Simulation summary

Crystal & Space group & System & Functional & Result \\
\hline
alpha-aluminum & - & - & WC & DOS within ~0.2 eV of EF 0.390 states/eV per atom; avg. Fermi velocity vF 14.99 10⁵ m/s \\
Ru (ruthenium) & - & (101̄0) surface slab, ~9 Å thick, outermost Ru replaced by Co & LDA & DOS within ~0.2 eV of EF 1.303 states/eV per atom; spin polarization around the Fermi energy 3.12 %; maximum site-projected spin moment 0.967 Bohr magnetons \\
AuNiSn & I4/mmm & (001) surface, 18.8 Å film & PBEsol & DOS within ~0.2 eV of EF 0.690 states/eV per atom \\
monoclinic AlGaSb₂ & Cm, #8 & (010)-oriented surface, 5.6 Å thick film & r2SCAN & DOS within ~0.2 eV of EF 0.308 states/eV per atom \\